According to SevenNet-0 (machine-learned potential), In at the Zn position (In_Zn) in ZnAs₂ (zinc arsenide) [P4₃2₁2] (site fraction 1/16) has a substitution energy of 0.23 eV.